Computed values

tetragonal ordered Cd$_{0.5}$Zn$_{0.5}$Te (I$\bar{4}$2d, No. 122) by G0W0@r²SCAN → theoretical electronic energy gap E$_g$ in the G0W0 approximation 2.05 eV
rhombohedral La$_3$Rh$_7$Pd$_2$ (R$\bar{3}$m, No. 166) by r2SCAN meta-GGA → elongation of the Wulff polyhedron 1, equilibrium morphology flatness 1.03, Wulff area fraction of the main facet family 23 %, mean surface energy of the equilibrium morphology 1.638 J/m2, formation energy E$_f$ of 5 nm NPs -0.370 eV atom⁻¹, equilibrium morphology sphericity 0.98
rhombohedral Sr$_6$HoSc(BO$_3$)$_6$ (R$\bar{3}$, No. 148) by HSE06 hybrid DFT (remark: 4f levels left out) → theoretical electronic band gap 6.57 eV
NaNb3O8 (Ibam) by DD-r²SCANH with spin-orbit coupling → energy by which the lowest direct gap exceeds the band gap with the DD-r2SCANH functional 0.06 eV
orthorhombic NaSn(HPO$_4$)F (Pnma, No. 62) by HSE06 hybrid DFT → theoretical minimum direct band gap 4.96 eV
orthorhombic ordered Sr$_{0.5}$Ca$_{0.5}$CO$_3$ (Pmc2$_1$, No. 26) by r²SCAN+rVV10 → modulus of rigidity 36 GPa, elastic modulus 93 GPa
orthorhombic Cr$_3$Al$_2$B$_2$ (Cmmm, No. 65) by r2SCAN meta-GGA → bulk modulus 160 GPa
C14 YMg2 (P63/mmc), (11-23) surface by r2SCAN meta-GGA → surface energy γ 1.04 J/m2
monoclinic Sc$_2$Zr$_3$N$_4$ (C2/m, No. 12) by r2SCAN meta-GGA → enthalpy of formation -1.84 eV atom⁻¹
(221) cubic Sm$_3$InC surface (Pm$\bar{3}$m, No. 221) by r2SCAN meta-GGA → surface energy γ 1.28 J/m2
tetragonal ScHf$_4$N$_4$ (I4/m, No. 87) by r²SCAN, for its lowest face → surface energy γ 1.65 J/m2, WF 2.54 eV
(100) tetragonal La$_4$BiTe$_3$ surface (I4/mmm, No. 139) by r²SCAN+rVV10 → work function Φ 2.92 eV
double perovskite Ba$_2$YSbO$_6$ by r2SCAN meta-GGA → volume per atom 15.0 Å^3/atom
(010) monoclinic FeCoSi$_2$ surface (P2$_1$, No. 4) by r2SCAN meta-GGA → surface energy γ 2.18 J/m2
tetragonal Ag$_8$Mg$_{15}$Al$_8$SnTe$_{32}$ (I$\bar{4}$, No. 82) by r2SCAN meta-GGA → net spin moment 0.00 Bohr magnetons per atom
rhombohedral As$_8$Se$_3$ (R$\bar{3}$m, No. 166) by r²SCAN+D4 → volume per atom 22.8 Å^3/atom
(001) tetragonal Y$_2$BiO$_2$ surface (I4/mmm, No. 139) by r2SCAN meta-GGA → work function Φ 5.34 eV
monoclinic ordered Ta$_{2.5}$Nb$_{0.5}$C$_2$ (C2/m, No. 12) by DFT (PBEsol) → volume per atom 12.7 Å^3/atom
trigonal Mg$_2$ZnO$_3$ (P$\bar{3}$m1, No. 164) by G0W0@r²SCAN → theoretical direct–fundamental quasiparticle gap difference (G₀W₀, electron–hole interaction neglected) 0.12 eV
monoclinic SrMn(SeO$_3$)$_2$ (P2$_1$/c, No. 14) by r²SCAN+U → density 4.14 g cm⁻³, formation energy ΔE$_{cp}$ relative to the most competing phases -5 meV per atom
monoclinic Mg$_2$Ru$_3$O$_8$ (C2/m, No. 12) by r2SCAN meta-GGA → volume per atom 10.9 Å^3/atom
cubic MoZn (Fd$\bar{3}$m, No. 227) by r2SCAN meta-GGA → net spin moment 0.00 Bohr magnetons per atom
orthorhombic BeHfTe (Cmcm, No. 63) by r²SCAN+rVV10 → bulk modulus 53 GPa
orthorhombic NaNb$_{15}$N$_{16}$ (Fmm2, No. 42) by r2SCAN meta-GGA → net spin moment 0.00 Bohr magnetons per atom
tetragonal Y$_6$Tl$_3$O$_2$ (I4/mmm, No. 139) by r²SCAN+rVV10 → volume per atom 24.1 Å^3/atom
Mn4Co5Ga (P4/mmm) by r2SCAN meta-GGA → volume per atom 11.6 Å^3/atom
orthorhombic CaV$_3$O$_5$ (Cmcm, No. 63) by r2SCAN meta-GGA → density 4.83 g cm⁻³, formation energy ΔE$_{cp}$ relative to the most competing phases 5 meV per atom, cohesive energy per atom 6.10 eV atom⁻¹
monoclinic AgHg$_2$InSe$_4$ (Cm, No. 8) by r2SCAN meta-GGA → density 6.78 g cm⁻³, formation energy ΔE$_{cp}$ relative to the most competing phases 21 meV per atom, cohesive energy per atom 2.42 eV atom⁻¹
hexagonal BaNi$_2$Al$_9$ (P6/mmm, No. 191) by r2SCAN meta-GGA → root mean square Fermi velocity 5.80 10⁵ m/s, ω$_p$ (E ∥ a) 3.78 eV, Drude plasma frequency for E ∥ b 3.78 eV, c-axis plasma frequency 4.32 eV
monoclinic ordered Sr$_{1.75}$Ca$_{0.25}$Ti$_3$O$_8$ (Cm, No. 8) by HSE06 hybrid DFT → enthalpy of formation -3.24 eV atom⁻¹
triclinic ordered AgIn$_{0.5}$Al$_{0.5}$Se$_{1.9375}$S$_{0.0625}$ (P1, No. 1) by HSEsol → volume per atom 25.4 Å^3/atom
(001) tetragonal TaMoN surface (P4/nmm, No. 129) by DFT (PBEsol) → work function Φ 2.74 eV